OFR2 run on CrMnAs2 [No. 31] finished: E_form = -0.3 eV atom⁻¹
r2SCAN+rVV10 run on SrNb2O4 [No. 57] finished: E_form = -2.9 eV atom⁻¹
r²SCAN run on Zr4Cd2O [No. 12] finished: total magnetic moment per atom = 0.0 μB per atom
phonons alone in PBEsol, with the spins held in order, at 300 K run on FeCo5Ga2 [No. 139] finished: phonon-limited electron MFP at 300 K = 19.0 nm, intrinsic (phonon-limited) resistivity ρ at 300 K = 8.34 μΩ·cm
a thermal average over PBEsol's bands (fitted to HSE06's) run on alpha-tetraarsenic tetrasulfide finished: hole conductivity effective mass (HSE06 bands) = 1.324 m_0
r²SCAN run on ZnGa4As4S [No. 160] finished: optical dielectric constant calculated with r2SCAN = 10.08
r²SCAN run on AgCdAlTe3 [No. 20], temperature: 300 finished: c-axis κ_lat at 300 K from first-principles Boltzmann transport (r²SCAN) = 2.10 W m⁻¹ K⁻¹
r²SCAN run on ScTa3N4 [Pm-3m] finished: modulus of rigidity = 157 GPa, Young's modulus of elasticity = 405 GPa
r²SCAN run on Ba2ZnSi3 [No. 69] finished: width of the spectral range with hyperbolic behavior = 0.00 eV, C*ab = 5, perceptual lightness L* = 67, CIELAB red–green component = -5, yellowness (b*) = -2, plasma energy (minimum over polarisation directions) = 1.60 eV
HSE06 run on BaLaSmCuO5 [No. 65], temperature: 300 (remark: without scattering by spins) finished: largest eigenvalue of the κl tensor at 300 K (HSE06 + BTE) = 2.93 W m⁻¹ K⁻¹, mean phonon thermal conductivity κph at 300 K for isotopically pure material (Boltzmann transport, HSE06) = 2.57 W m⁻¹ K⁻¹, lattice contribution to the a-axis thermal conductivity at 300 K (HSE06 + BTE) = 2.46 W m⁻¹ K⁻¹, lattice thermal conductivity along the b axis at 300 K from the Boltzmann transport equation with HSE06 = 2.30 W m⁻¹ K⁻¹, c-axis lattice thermal conductivity at 300 K from the Boltzmann transport equation with HSE06 = 2.93 W m⁻¹ K⁻¹
r²SCAN run on La3PbO [No. 221] finished: bulk modulus B = 72 GPa
r2SCAN with the coupling to phonons run on LaPd3S4 [No. 223] finished: γ (r2SCAN) = 15.33 mJ/(mol K²)